DFT results

Within PBEsol on r2SCAN+rVV10 geometries, perovskite BaTiO3:Sc,Nb (1 Sc_Ti + 1 Nb_Ti per 8 f.u.) (minimum-energy configuration among those sampled, fully optimized, Cm symmetry, a ≤ b ≤ c in pseudocubic notation) (remark: not checked against measurements) is found to have an average niobium Born charge along a of 7.92 e, a mean niobium dynamical effective charge along the b axis of 7.92 e, a site-averaged BEC of Nb along c of 7.02 e, an average scandium Born charge along a of 5.21 e, a mean scandium dynamical effective charge along the b axis of 5.21 e and a site-averaged BEC of Sc along c of 5.07 e.